Compound, Symmetry, Method, Remark, "Energy of mixing ΔE_mix (reference states: Mg8Ga and In8Ga, both in space group I4/mmm) [meV per atom]"
Mg2In6Ga, Immm, PBEsol, doubtful: the cell and its end members may not have kept one structure, -41.63